Computed values

Ta₂TiSiC₄ (P3m1) by r2SCAN => elastic stiffness c33 260.7 GPa, elastic stiffness c44 61.95 GPa, Poisson's ratio (Voigt–Reuss–Hill average) 0.345, longitudinal acoustic velocity (polycrystalline average) 6.136 km/s, transverse sound velocity vt of the polycrystalline aggregate 2.984 km/s, ΘD (elastic) 425.8 K
InGa₃Al₃As₇ (R3m), in the InGa₃Al₃P₇ lattice by PBEsol => elastic stiffness c33 182.7 GPa, elastic stiffness c44 32.41 GPa, Poisson's ratio (Voigt–Reuss–Hill average) 0.343, longitudinal acoustic velocity (polycrystalline average) 5.517 km/s, transverse sound velocity vt of the polycrystalline aggregate 2.696 km/s, ΘD (elastic) 326.9 K
ZrTiNi₂Si₂ (P4̄m2), in the ZrTiPt₂Si₂ lattice by HSE06 => elastic stiffness c33 148.3 GPa, elastic stiffness c44 68.90 GPa, Poisson's ratio (Voigt–Reuss–Hill average) 0.166, longitudinal acoustic velocity (polycrystalline average) 5.723 km/s, transverse sound velocity vt of the polycrystalline aggregate 3.621 km/s, ΘD (elastic) 455.0 K
Hf6CdBi2 (P-62m) by PBEsol => elastic stiffness c33 137.9 GPa, elastic stiffness c44 60.91 GPa, Poisson's ratio (Voigt–Reuss–Hill average) 0.321, longitudinal acoustic velocity (polycrystalline average) 3.652 km/s, transverse sound velocity vt of the polycrystalline aggregate 1.877 km/s, ΘD (elastic) 222.9 K
Nb₈Mn (I4/mmm) by PBEsol => elastic stiffness c33 280.5 GPa, elastic stiffness c44 19.92 GPa, Poisson's ratio (Voigt–Reuss–Hill average) 0.421, longitudinal acoustic velocity (polycrystalline average) 5.139 km/s, transverse sound velocity vt of the polycrystalline aggregate 1.896 km/s, ΘD (elastic) 250.8 K
K₅AgO₂Se (P4/mmm), in the K₅AgO₂Po lattice by r2SCAN => elastic stiffness c33 46.99 GPa, elastic stiffness c44 7.87 GPa, Poisson's ratio (Voigt–Reuss–Hill average) 0.259, longitudinal acoustic velocity (polycrystalline average) 3.604 km/s, transverse sound velocity vt of the polycrystalline aggregate 2.056 km/s, ΘD (elastic) 217.7 K
LaYSbBi (R3m) by r2SCAN => elastic stiffness c33 87.29 GPa, elastic stiffness c44 46.24 GPa, Poisson's ratio (Voigt–Reuss–Hill average) 0.252, longitudinal acoustic velocity (polycrystalline average) 3.824 km/s, transverse sound velocity vt of the polycrystalline aggregate 2.202 km/s, ΘD (elastic) 226.1 K
Sc₅PdGa₄ (P4/mmm) by HSE06 => elastic stiffness c33 108.7 GPa, elastic stiffness c44 67.71 GPa, Poisson's ratio (Voigt–Reuss–Hill average) 0.310, longitudinal acoustic velocity (polycrystalline average) 5.023 km/s, transverse sound velocity vt of the polycrystalline aggregate 2.636 km/s, ΘD (elastic) 330.9 K
Sc₄PSe₃ (I4/mmm) by r2SCAN => elastic stiffness c33 168.2 GPa, elastic stiffness c44 39.25 GPa, Poisson's ratio (Voigt–Reuss–Hill average) 0.247, longitudinal acoustic velocity (polycrystalline average) 5.879 km/s, transverse sound velocity vt of the polycrystalline aggregate 3.406 km/s, ΘD (elastic) 414.6 K
SiBr3 (R-3) by HSE06+D3 => elastic stiffness c33 11.31 GPa, elastic stiffness c44 1.36 GPa, Poisson's ratio (Voigt–Reuss–Hill average) 0.264
Ti₃NbFe₂ (P4/mmm) by r2SCAN => elastic stiffness c33 263.4 GPa, elastic stiffness c44 82.67 GPa, Poisson's ratio (Voigt–Reuss–Hill average) 0.301, longitudinal acoustic velocity (polycrystalline average) 6.500 km/s, transverse sound velocity vt of the polycrystalline aggregate 3.466 km/s, ΘD (elastic) 474.8 K
LiPbTeF (P4/nmm) by PBEsol => elastic stiffness c33 57.00 GPa, elastic stiffness c44 23.52 GPa, Poisson's ratio (Voigt–Reuss–Hill average) 0.303, longitudinal acoustic velocity (polycrystalline average) 3.268 km/s, transverse sound velocity vt of the polycrystalline aggregate 1.737 km/s, ΘD (elastic) 208.2 K
BaPtTeS₆ (P312) by PBEsol => elastic stiffness c33 54.33 GPa, elastic stiffness c44 18.20 GPa, Poisson's ratio (Voigt–Reuss–Hill average) 0.356, longitudinal acoustic velocity (polycrystalline average) 3.852 km/s, transverse sound velocity vt of the polycrystalline aggregate 1.820 km/s, ΘD (elastic) 206.2 K
Ba₂PtHgN (P4/mmm) by HSE06 => elastic stiffness c33 223.6 GPa, elastic stiffness c44 22.54 GPa, Poisson's ratio (Voigt–Reuss–Hill average) 0.313, longitudinal acoustic velocity (polycrystalline average) 3.228 km/s, transverse sound velocity vt of the polycrystalline aggregate 1.685 km/s, ΘD (elastic) 188.1 K
CaSn₂Bi₂ (R3̄m) by PBEsol => elastic stiffness c33 47.44 GPa, elastic stiffness c44 32.92 GPa, Poisson's ratio (Voigt–Reuss–Hill average) 0.258, longitudinal acoustic velocity (polycrystalline average) 3.087 km/s, transverse sound velocity vt of the polycrystalline aggregate 1.762 km/s, ΘD (elastic) 184.7 K
CoNiPd₂ (P6̄m2) by PBEsol => elastic stiffness c33 354.1 GPa, elastic stiffness c44 62.87 GPa, maximum site-projected spin moment 1.953 Bohr magnetons, Poisson's ratio (Voigt–Reuss–Hill average) 0.337, longitudinal acoustic velocity (polycrystalline average) 5.404 km/s, transverse sound velocity vt of the polycrystalline aggregate 2.679 km/s